{"compound": "decomposition of CH₃CH₂CHC* into CH₃CHCHC* and H* over Si/Ti-terminated TiSi₂(131) in the C54 phase (lattice constants ordered a < b < c)", "method": "harmonic transition-state theory on RPBE//rev-vdW-DF2", "log10 k_fwd (s⁻¹) at 200 °C": 10.5, "log10 k_fwd (s⁻¹) at 300 °C": 11.0, "log10 k_fwd (s⁻¹) at 400 °C": 11.4, "log10 kb (s⁻¹ per site, unit coverages) at 300 °C": 12.3}
{"compound": "the reaction RhF6* → RhF5* + F* on Si-terminated MnP-type RhSi(011) (axes b < a < c) precovered with 3.8 N(CH3)2 per nm²", "system": "1.58 nm² cell", "method": "optB88-vdW//rev-vdW-DF2", "remark": "the same calculation in rev-vdW-DF2 missed its lab check on clean surfaces' barriers; the layer rearranges into a higher form than its reference, and a lower one may exist; any barrier to entering the layer is left out", "transition-state energy relative to the gas-phase reactant [eV]": -7.05}
{"compound": "Ti substituting Ni at the Σ3 (111)[1-10] symmetric tilt GB in Fm3̄m fluorite NiSi₂", "system": "site of lowest segregation energy, one solute atom per 0.88 nm²", "method": "DFT (r2SCAN)", "remark": "a lower, rearranged form isn't counted", "nearest Si neighbour distance from the Ti solute [angstrom]": 2.48, "nearest Ni neighbour distance from the Ti solute [angstrom]": 2.83, "net atomic charge of the Ti solute (Bader) [e]": 1.28, "Voronoi volume of the Ti solute [Å³]": 16.9}
{"compound": "near-interface N_O in an a-HfO₂/a-In₂O₃ stack", "system": "at a depth of 5.5 Å in amorphous In₂O₃ from interface 1", "method": "DFT (r2SCAN)", "remark": "one site in one model; shallow levels aren't counted; includes a wider rearrangement of the stack; a lower state of another sort isn't counted", "stable charge state at the VBM of amorphous In₂O₃ [e]": 7, "charge state of lowest formation energy at the conduction band minimum of amorphous In₂O₃ [e]": 5}
{"compound": "wurtzite GaN co-doped with Sr (8.33% of cation sites) and Sn (8.33% of cation sites)", "system": "stress-free, Ga₄₀Sr₄Sn₄N₄₈ SQS supercell, one configuration", "method": "DFT-PBEsol", "remark": "the same calculation in r2SCAN+rVV10 missed its lab check", "optical dielectric constant normal to the c-axis": 6.48, "εzz^∞ (z ∥ c)": 6.68}
{"compound": "Hf₀.₅Zr₀.₅O₂ (polar orthorhombic, No. 29) doped with La on 6.25% of cation sites and H on 3.12% of anion sites", "system": "cell relaxed to zero stress, single Hf₁₅Zr₁₅La₂O₆₂H₂ SQS, all units switched together via the tetragonal structure", "method": "DFT (LDA)", "remark": "the same calculation in r2SCAN+rVV10 missed its lab check; real films switch at far lower fields", "forward intrinsic coercive field (maximum-slope estimate from the switching path) [MV/cm]": 12.3, "intrinsic coercive field from max. dE/dP along the path, backward switching [MV/cm]": 8.5}
{"compound": "clean (10-10)-oriented AlN surface", "system": "C atom (in C6H14N; bonded to 3 H and C; C-C 1.54 Å; one of 2 alike) of the adsorbed product of the step SiH3(NiPr2) → SiH3* + NiPr2*, at a coverage of 1.08/nm²", "method": "PBEsol ΔSCF on r2SCAN+rVV10 geometries", "remark": "its lab check passed, but had no case like this; the product may have lower forms", "BE(C 1s) relative to E_vac of the surface prior to adsorption (single-line experimental calibration) [eV]": 289.84}
{"compound": "amorphous indium gallium zinc oxide with an atomic ratio of In:Ga:Zn = 2:3:1", "system": "In atom (bonded to 4 O; to 5 O without the defect; 2.87 Å from the defect) at an O vacancy (charge +2; the missing O was bonded to 2 In and 2 Ga; nearest metals Ga at 2.4 Å, In at 2.5 Å, Ga at 2.6 Å, In at 2.9 Å and In at 3.6 Å)", "method": "LAK on r2SCAN geometries", "remark": "such values missed their lab check, which had only other elements; a learned potential made the glass", "¹¹⁵In C_Q [MHz]": 303}
{"compound": "hexagonal wurtzite Al₀.₇₅Sc₀.₂₅N with a cation-site Ti fraction of 8.33% and an anion-site C fraction of 8.33%", "system": "unstressed, one Al₃₂Sc₁₂Ti₄C₄N₄₄ SQS, uniform polarity inversion across the flat-layer hexagonal state", "method": "DFT (LDA)", "remark": "not checked against measurements", "polarisation switching barrier [meV per formula unit]": 55.1, "relative energy of the reversed state (initial state = 0, dopants not redistributed) [meV per formula unit]": 26.2, "c-axis spontaneous polarization, half the polarization change on switching [μC cm⁻²]": 105.9}
{"compound": "fluorinated (001) surface of monoclinic HfO₂ with a bridging F coverage of 7.6 nm⁻²", "system": "B atom (in B2H6; bonded to 3 H, and to O of the surface) of reacted B2H6 (rearranged), at a coverage of 0.95/nm²", "method": "r2SCAN ΔSCF on r2SCAN+rVV10 geometries", "remark": "its lab check passed, but had no case like this; one of several forms of this termination; the surface is metastable, as it has a lower form; other products may be lower", "BE(B 1s) relative to E_vac of the surface prior to adsorption (single-line experimental calibration) [eV]": 195.34}
{"compound": "beta-Ga₂O₃ (010) (clean surface)", "system": "C atom (in C4H12NSi; bonded to 3 H and Si; one of 2 alike) of reacted SiMe2(NMe2)2 (split into C4H12NSi (on Ga and O) and C2H6N (on Ga)), at a coverage of 0.73/nm²", "method": "HSE06 ΔSCF on r2SCAN+rVV10 geometries", "remark": "its lab check passed, but had no case like this; the surface is metastable, as it has a lower form; other products may be lower", "BE(C 1s) relative to E_vac of the surface prior to adsorption (single-line experimental calibration) [eV]": 290.50}
{"compound": "amorphous Ga-Zn-O with Ga:Zn = 2:1", "system": "O atom (bonded to 2 Ga and 1 Zn at 1.81 to 1.95 Å) (the higher in coupling of 2 such), pristine, quenched model 7", "method": "HSE06 on r2SCAN geometries", "remark": "such values missed their lab check; a learned potential made the glass", "¹⁷O quadrupole coupling C_Q (eQV_zz/h) [MHz]": 5.71}